Simulation summary

Within PBE0-D3(BJ), gaseous GaCl2(OSiMe3) is found to have a dipole moment of 1.76 D, a HOMO energy of -8.32 eV, a theoretical HOMO-LUMO gap of 6.70 eV, a zero-point energy of 309.8 kJ/mol, a standard entropy at 298 K of 484 J/(mol K) and a harmonic wavenumber of the strongest infrared band of 974 cm-1.
Within PBE0-D3(BJ), gaseous W(PF3)6 is found to have a dipole moment of 0.01 D, a HOMO energy of -7.88 eV, a theoretical HOMO-LUMO gap of 6.36 eV, a zero-point energy of 171.1 kJ/mol, a standard entropy at 298 K of 794 J/(mol K) and a harmonic wavenumber of the strongest infrared band of 918 cm-1.
gaseous SiMe4 (name: tetramethylsilane) was studied in ωB97M-V without VV10//ωB97X-D3(BJ), where its dipole moment equals 0.00 D.
Within scalar-relativistic r2SCAN, a neutral Ca atom interacting with a neutral Hg atom in vacuum (for the lowest state found, signed by the polarity of the mercury end) is found to have a dipole moment (1.3 Å apart) of -6.30 D, a dipole moment (1.4 Å apart) of -6.82 D, a dipole moment (1.5 Å apart) of -7.23 D, a dipole moment (1.6 Å apart) of -7.57 D, a dipole moment (1.8 Å apart) of -1.35 D and a dipole moment (2 Å apart) of -1.54 D.
gaseous MeCpH (MeCpH: 1-methylcyclopentadiene) was studied in ωB97X-D3(BJ), where its dipole moment equals 0.74 D.
gaseous TaF4(NEtMe) was studied in PBE0-D3(BJ), where its dipole moment equals 4.36 D, its HOMO energy equals -7.91 eV, its theoretical HOMO-LUMO gap equals 6.07 eV, its zero-point energy equals 313.8 kJ/mol, its standard entropy at 298 K equals 469 J/(mol K) and its harmonic wavenumber of the strongest infrared band equals 635 cm-1.
gaseous TiC9ClH16NSi, the monomer of Ti2(C3H9NSi)2(C5H4Me)2Cl2 (C3H9NSi has SMILES C[Si](C)(C)[N-2]) (from the crystal with space group P-421c, 4 formula units per primitive cell) was studied in rev-vdW-DF2, where its dipole moment equals 3.20 D.
Within PBE0-D3(BJ), gaseous S(NMe2) is found to have a dipole moment of 3.12 D, a HOMO energy of -5.75 eV, a theoretical HOMO-LUMO gap of 3.49 eV, a zero-point energy of 216.2 kJ/mol, a standard entropy at 298 K of 314 J/(mol K) and a harmonic wavenumber of the strongest infrared band of 3020 cm-1.
gaseous SiEt(NMe2)2 (name: bis(dimethylamido)(ethyl)silicon) was studied in ωB97M-V without VV10//ωB97X-D3(BJ), where its dipole moment equals 0.91 D.
Within ωB97M-V without VV10//ωB97X-D3(BJ), gaseous 4-FC6H4NH2 (name: 4-fluoroaniline) is found to have a dipole moment of 2.85 D and a mean static electronic polarizability of 12.0 Å³.
gaseous CoH(OSi(OSiH3)3)Cp(CO) was studied in ωB97X-D3(BJ), where its dipole moment equals 5.77 D.
gaseous Ta(CH3O)I4 was studied in ωB97X-D3(BJ), where its dipole moment equals 3.82 D.